Compound; Symmetry; System; Method; Result
MgYGe; I4/mmm; -; r2SCAN; formation energy from the elements -0.8 eV per atom
GaIrY; Pnma; (001) surface plane, 7.7 Å film; r2SCAN; γ_surf 1.6 J m-2